monoclinic Ni3Sn4 (100) deposited on perovskite YScO3 (100) by r²SCAN+rVV10 → shortest distance across 1.85 Å, interface dipole 0.812 eV
cubic Cu3TaSe4 (110) deposited on spinel Mg2GeO4 (110) by r²SCAN+rVV10 → shortest distance across 2.01 Å
fcc Au (110) deposited on tetragonal Nd2O2Te (103) by r²SCAN+rVV10 → shortest distance across 2.36 Å, interface dipole 1.70 eV
tetragonal WSi2 (001) deposited on orthorhombic AlGaN2 (010) [wurtzite (10-10)] by r²SCAN+rVV10 → shortest distance across 1.79 Å, interface dipole 0.569 eV